Calculations on a vanadium atom occupying a Si lattice site in 4H-carborundum (1×10²⁰ defects per cm³ on Si k sites of the 4H polytype, -1 charge state, 2 unpaired electrons each, excluding scattering by free carriers, orientationally averaged) with PBEsol (partly with r²SCAN force constants) + T-matrix and Boltzmann transport (remark: the same calculation in r2SCAN missed its lab check on dopants that give free carriers; leaves out scattering by the defect's spin or reorientation; from a small supercell, whose images affect the defect strongly; sensitive to a small gap between the defect's levels) yield a κ_L (300 K, defect mass perturbation only) of 304 W m⁻¹ K⁻¹.